Crystal	Symmetry	Theory	Remark	Volume per atom [Å³/atom]
Sb2Sc6W	#189	r2SCAN	-	22.9
RbCdSbBr5Cl	P1	optPBE-vdW	doubtful: it relaxed to a cell whose proportions differ from the given one's by over 8%	36.2
Mn2O8Sn3	#12	PBEsol	-	12.9
Ba2ZnAsSb	P21/m	HSE06	-	35.4